First-principles data

r2SCAN+rVV10 run on AcCuSb2 (space group P4/nmm) finished: real part of the dielectric function at 633 nm = 7.8, imaginary part of the dielectric function at 633 nm = 11
r2SCAN run on B1 Rh3 Tb1 (space group Pm-3m, no. 221) finished: real part of the dielectric function at 633 nm = 14, imaginary part of the dielectric function at 633 nm = 28
r2SCAN run on Pt1 Rh2 Ta1 (space group P4/mmm, no. 123) finished: real part of the dielectric function at 633 nm = 28, imaginary part of the dielectric function at 633 nm = 37
r2SCAN run on Pt1 Sn1 Zn1 (space group F-43m, no. 216) finished: real part of the dielectric function at 633 nm = -13, imaginary part of the dielectric function at 633 nm = 4.3
r2SCAN+rVV10 run on La3 Rh1 Se2 (space group I4/mmm, no. 139) finished: real part of the dielectric function at 633 nm = 3.6, imaginary part of the dielectric function at 633 nm = 5.0
r2SCAN run on Ga8 Ir3 Lu3 (space group Immm, no. 71) finished: real part of the dielectric function at 633 nm = 7.0, imaginary part of the dielectric function at 633 nm = 19
r2SCAN run on Y6Pd5Pt (space group Cmmm) finished: real part of the dielectric function at 633 nm = -6.3, imaginary part of the dielectric function at 633 nm = 9.2
r2SCAN run on Mg4 Pd2 Rh1 (space group Cmmm, no. 65) finished: real part of the dielectric function at 633 nm = -11, imaginary part of the dielectric function at 633 nm = 13